When the (310) surface of cubic SnS (tin sulfide) in P2_13 is calculated with r²SCAN+rVV10, the γ_surf is 0.44 J/m^2.
When orthorhombic ZnHF in Pmn2_1 (temperature: 300) is calculated with Boltzmann equation in PET-MAD, on a structure that the potential relaxed and DFT didn't, the mean relative phonon linewidth at 300 K (BTE, machine-learning potential) is 12.70 %.
When SrPbLa2Ni2Ru2O12 in R3 is calculated with DFT-r2SCAN, the net magnetic moment μ is 0.00 μB per atom.
When rhombohedral PbZr2SnSe6 (lead zirconium tin selenide) in R-3 is calculated with DFT-r2SCAN, the G is 20 GPa and the Young's modulus (Y) is 50 GPa.
When trigonal Ti3S4 (titanium sulfide) in P-3m1 is calculated with DFT-r2SCAN, the degree of current spin polarization (negative when minority-spin dominated) is 0.00 %, the lowest plasma frequency ωp along any direction is 2.15 eV, the largest plasma energy ħω_p along any direction is 2.22 eV, the ρ0λ is 20.1 10⁻¹⁶ Ω m², the (ρλ)_min (best transport axis) is 18.8 10⁻¹⁶ Ω m² and the highest ρλ among the transport axes is 20.8 10⁻¹⁶ Ω m².
We ran r²SCANh on β-Ga2Se3 in Cc (remark: without LO-TO splitting) and found that its highest Γ-point phonon frequency is 288 cm^-1.
We ran DFT-r2SCAN on tetragonal Cu-Be-Zn compound Cu6Be6Zn in I4/mmm and found that its bulk elastic modulus is 149 GPa.
When LaAgO3 in R-3c is calculated with Meep, on r²SCAN, the ER of the wire-grid polarizer (WGP) at 248 nm is 3.9 dB and the wire-grid transmittance T at λ = 248 nm is 76 %.
We ran DFT-r2SCAN on rhombohedral Hf2TlC (hafnium thallium carbide) in R-3m and found that its G is 89 GPa and its Young's modulus (Y) is 220 GPa.
When cubic ReTeSe in F-43m is calculated with DFT-r2SCAN, the formation enthalpy is -0.31 eV atom⁻¹.
When trigonal KY2CuO4 (potassium yttrium copper oxide) in P-3m1 is calculated with DFT-r2SCAN, the cell volume per atom is 15.7 Å3/atom.
When cubic Na2O (sodium oxide) in Fm-3m (temperature: 300, grain: 20) is calculated with DFT-HSE06, the c-axis lattice thermal conductivity at 300 K from the Boltzmann transport equation with HSE06 is 9.18 W/(m·K).
When CuVF6 in P-1 is calculated with DFT-r2SCAN, the phonon mean free path at 50% cumulative lattice thermal conductivity at 300 K (BTE, r2SCAN) is 11.4 nm and the four-phonon (4ph) share of scattering among the phonons responsible for heat transport at 300 K from the Peierls–Boltzmann equation in r2SCAN is 17.4 %.
When pyrite-type NiP2 is calculated with DFT-r2SCAN, the degree of current spin polarization (negative when minority-spin dominated) is 0.00 %.
When the (10-10) surface of trigonal NaLiTe6 (sodium lithium telluride) in P3m1 is calculated with r²SCAN+rVV10, the γ_surf is 0.40 J/m^2.
When Fe4Ni3Cu in I4/mmm is calculated with DFT-r2SCAN, the calculated density is 8.50 g/cc, the energy above the convex hull of competing phases is 36 meV atom⁻¹, the cohesion energy is 4.61 eV atom⁻¹ and the D(EF) is 0.52 per eV per atom.
We ran DFT-r2SCAN on LiMn2Te3 in R3m and found that its G is 13 GPa and its Young's modulus (Y) is 36 GPa.
When tetragonal Ru-Pt-Al compound RuPtAl2 in P4/mmm (spin-orbit: if heavy) is calculated with the bands' velocities (r²SCAN, with PBEsol's spin-orbit correction), the plasma energy ħω_p (r2SCAN) is 4.71 eV.
When orthorhombic K2HfO3 (potassium hafnium oxide) in Cmc2_1 is calculated with DFT-r2SCAN, the formation enthalpy is -2.72 eV atom⁻¹.
We ran DFT-r2SCAN on trigonal Sc3BiSb2 (scandium bismuth antimonide) in P-3m1 and found that its net magnetic moment μ is 0.00 μB per atom.
We ran r²SCAN+rVV10 on monoclinic Ag2HgSnSe2S2 in C2 and found that its cell volume per atom is 25.7 Å3/atom.
We ran DFT-HSE06 on rhombohedral As4S3 in R3m and found that its calculated min. direct gap is 3.07 eV.
We ran r²SCAN+rVV10 on monoclinic Mg3CdZn2Te6 (magnesium cadmium zinc telluride) in Cm and found that its calculated E_gap is 1.85 eV.
We ran DFT-r2SCAN on hexagonal BaSiO3 in P6_3/mmc and found that its formation enthalpy is -3.05 eV atom⁻¹. In experiments on BaSiO3 (P212121), the formation enthalpy is -1623.6 kJ/mol (298 K).